First-principles data

When brittle cleavage on a (10-10) plane containing an interstitial carbon layer in hexagonal TaN (P-6m2) (WC-type, C at 2.95 atoms/nm² (1 per 4 primitive cells of the plane), neutral cell, cleavage between planes 1.70 Å apart, N outermost on one fracture face and Ta on the other) is calculated with r2SCAN (remark: r2SCAN probably overstates the clean faces' magnetism), the unrelaxed separation energy at an opening displacement of 0.25 Å is 0.813 J/m^2, the unrelaxed separation energy at an opening displacement of 0.41 Å is 1.718 J/m^2, the unrelaxed separation energy at an opening displacement of 0.45 Å is 1.952 J/m^2, the unrelaxed separation energy at an opening displacement of 0.65 Å is 3.062 J/m^2, the unrelaxed separation energy at an opening displacement of 0.9 Å is 4.127 J/m^2 and the unrelaxed separation energy at an opening displacement of 1.4 Å is 4.915 J/m^2. We ran r2SCAN on cleavage along a (01-12) plane doped with Ca at Al sites in rhombohedral Al2O3 (R-3c) (corundum-type structure, 2.05 Ca per nm² or 1 per 2 primitive cells of the plane, neutral cell, cut between atomic planes 1.35 Å apart, with O outermost on both sides) and found that its unrelaxed separation energy at an opening displacement of 2.2 Å is 4.389 J/m^2 and its unrelaxed cleavage energy at full separation is 4.620 J/m^2. When cleavage on the (001) plane of Ti2N (P42/mnm) (anti-rutile-type structure, cut between atomic planes 1.51 Å apart, with Ti and N outermost on both sides) is calculated with r2SCAN (remark: r2SCAN probably overstates the clean faces' magnetism), the unrelaxed separation energy at an opening displacement of 1.4 Å is 4.942 J/m^2, the unrelaxed separation energy at an opening displacement of 1.9 Å is 5.649 J/m^2, the unrelaxed separation energy at an opening displacement of 2.6 Å is 6.002 J/m^2, the unrelaxed separation energy at an opening displacement of 3.6 Å is 6.193 J/m^2 and the unrelaxed cleavage energy at full separation is 6.277 J/m^2. We ran r2SCAN on cleavage through a sheet of interstitial He in the (111) plane of Rh (Fm-3m) (4.0 He per nm² or 1 per 4 primitive cells of the plane, neutral cell, cut between atomic planes 2.19 Å apart) (remark: r2SCAN probably overstates the clean faces' magnetism) and found that its unrelaxed cleavage energy at full separation is 2.435 J/m^2. We ran r2SCAN on cleavage along the (110) plane of cubic Pb (Fm-3m) (interlayer spacing 1.77 Å at the cleavage plane) and found that its unrelaxed separation energy at an opening displacement of 0.15 Å is 0.016 J/m^2, its unrelaxed separation energy at an opening displacement of 0.3 Å is 0.054 J/m^2, its unrelaxed separation energy at an opening displacement of 0.45 Å is 0.105 J/m^2, its unrelaxed separation energy at an opening displacement of 0.6 Å is 0.164 J/m^2, its unrelaxed separation energy at an opening displacement of 0.8 Å is 0.247 J/m^2 and its unrelaxed separation energy at an opening displacement of 1.05 Å is 0.350 J/m^2. When cleavage along the (101) plane of orthorhombic TiSi (Pnma) (isotypic with FeB, axes ordered b < c < a, fracture between layers 0.38 Å apart, Ti exposed on both fracture faces) is calculated with r2SCAN (remark: r2SCAN probably overstates the clean faces' magnetism), the unrelaxed separation energy at an opening displacement of 0.15 Å is 0.137 J/m^2, the unrelaxed separation energy at an opening displacement of 0.3 Å is 0.466 J/m^2, the unrelaxed separation energy at an opening displacement of 0.45 Å is 0.898 J/m^2, the unrelaxed separation energy at an opening displacement of 0.6 Å is 1.370 J/m^2, the unrelaxed separation energy at an opening displacement of 0.8 Å is 1.998 J/m^2 and the unrelaxed separation energy at an opening displacement of 1.05 Å is 2.716 J/m^2. When cleavage along the (110) plane of tetragonal SnO2 (P4_2/mnm) (rutile form, two oxygen-terminated surfaces, layer spacing at the cut 0.75 Å before cleavage) is calculated with r2SCAN, the unrelaxed separation energy at an opening displacement of 1.4 Å is 2.723 J/m^2, the unrelaxed separation energy at an opening displacement of 1.9 Å is 3.087 J/m^2, the unrelaxed separation energy at an opening displacement of 2.6 Å is 3.307 J/m^2, the unrelaxed separation energy at an opening displacement of 3.6 Å is 3.412 J/m^2 and the unrelaxed cleavage energy at full separation is 3.465 J/m^2. We ran r2SCAN on cleavage along the (111) plane of cubic Al2MgO4 (Fd-3m) (spinel-type structure, cleavage between layers 0.58 Å apart, outermost species Mg on one fracture surface and Al on the opposite one) (remark: may depend on the slab's thickness) and found that its unrelaxed cleavage energy at full separation is 6.989 J/m^2. When cleavage along a (0001) plane doped with In at Ru sites in hexagonal Ru (P6_3/mmc) (3.95 In atoms/nm² (1 per 4 primitive surface cells), charge-neutral supercell, cleaved between atomic layers 2.13 Å apart) is calculated with r2SCAN (remark: r2SCAN probably overstates the clean faces' magnetism), the unrelaxed separation energy at an opening displacement of 0.25 Å is 0.399 J/m^2, the unrelaxed separation energy at an opening displacement of 0.45 Å is 0.995 J/m^2, the unrelaxed separation energy at an opening displacement of 0.54 Å is 1.284 J/m^2, the unrelaxed separation energy at an opening displacement of 0.65 Å is 1.637 J/m^2, the unrelaxed separation energy at an opening displacement of 0.9 Å is 2.382 J/m^2 and the unrelaxed separation energy at an opening displacement of 1.4 Å is 3.489 J/m^2. We ran r2SCAN on brittle cleavage on a (111) plane containing an interstitial hydrogen layer in cubic Ir (Fm-3m) (5.21 H atoms/nm² (1 per 3 primitive surface cells), charge-neutral supercell, cleaved between atomic layers 2.22 Å apart) and found that its unrelaxed cleavage energy at full separation is 3.945 J/m^2. We ran r2SCAN on cleavage on the (101) plane of TiAl (P4/mmm) (L10 structure, cut between atomic planes 1.42 Å apart, with Ti and Al outermost on both sides) (remark: r2SCAN probably overstates the clean faces' magnetism) and found that its unrelaxed separation energy at an opening displacement of 0.15 Å is 0.098 J/m^2, its unrelaxed separation energy at an opening displacement of 0.3 Å is 0.343 J/m^2, its unrelaxed separation energy at an opening displacement of 0.45 Å is 0.606 J/m^2, its unrelaxed separation energy at an opening displacement of 0.6 Å is 0.959 J/m^2, its unrelaxed separation energy at an opening displacement of 0.69 Å is 1.182 J/m^2 and its unrelaxed separation energy at an opening displacement of 0.8 Å is 1.456 J/m^2. When cleavage along the (0001) plane of hexagonal TiB2 (P6/mmm) (AlB2-type, cleaved between atomic layers 1.61 Å apart to give Ti- and B-terminated surfaces) is calculated with r2SCAN (remark: r2SCAN probably overstates the clean faces' magnetism), the unrelaxed separation energy at an opening displacement of 0.15 Å is 0.214 J/m^2, the unrelaxed separation energy at an opening displacement of 0.3 Å is 0.739 J/m^2, the unrelaxed separation energy at an opening displacement of 0.45 Å is 1.440 J/m^2, the unrelaxed separation energy at an opening displacement of 0.6 Å is 2.224 J/m^2, the unrelaxed separation energy at an opening displacement of 0.66 Å is 2.546 J/m^2 and the unrelaxed separation energy at an opening displacement of 0.8 Å is 3.293 J/m^2.